Calculated properties

With HSE06+D3(BJ), we obtain for S_Se (6-fold site) in Sb10Se3 [R-3m, rhombohedral] (1 in every 12 substituted) (remark: doubtful: it includes the strain energy of another functional's geometry) a substitution energy of 0.0 eV. Calculations on As substituting for Se in ZrPtS2Se2 [P-3m1] (1 in 8) with r²SCAN+D3(BJ) yield a substitution energy of 1.0 eV. With AM05, we obtain for In_Bi in BiBa3O [Pm-3m, cubic] (1 in every 8 substituted) (remark: doubtful: it includes the strain energy of another functional's geometry) a substitution energy of 0.8 eV. With PBEsol, we obtain for Sb_As in LaAsO4 [I41/a, tetragonal] (1 in every 10 substituted) (remark: doubtful: two programs disagree under PBEsol) a substitution energy of 0.6 eV. With MS1, we obtain for N substituting for P (next to 3 Nb and 3 Ta) in TaNbMoP3 [P3m1] (1 in 12) a substitution energy of 1.3 eV. With vdW-DF3-opt1, we obtain for P substituting for Si in HfSiC2 [P-4m2] (1 in 8) a substitution energy of 1.0 eV. Calculations on Te substituting for Cd in chalcopyrite CdSnP2 [I-42d] (1 in 8) with LAK (remark: doubtful: it includes the strain energy of another functional's geometry) yield a substitution energy of 3.0 eV. With r2SCAN, we obtain for W substituting for Mg in akimotoite (MgSiO3) [R-3] (1 in 14) (remark: doubtful: the run may have ended in a false, metastable or unconverged electronic or spin state) a substitution energy of 8.6 eV. Calculations on As_Te in Al2Cu2S3Te [C2, monoclinic] (1 in every 4 substituted) with HSE06 (remark: doubtful: it includes the strain energy of another functional's geometry) yield a substitution energy of 1.1 eV. Calculations on Nb substituting for Zr in AlB2-type ZrB2 [P6/mmm] (1 in 8) with r2SCAN yield a substitution energy of 0.9 eV. Calculations on Cd_Ga (site 2 of 2) in Al3Ga4Sb7 [R3, rhombohedral] (1 in every 8 substituted) with r2SCAN yield a substitution energy of 0.8 eV. Calculations on Ga_Sn in Sn2Be2P3As [C2, monoclinic] (1 in every 8 substituted) with PET-MAD-S 1.6 (machine-learned potential) yield a substitution energy of -0.5 eV.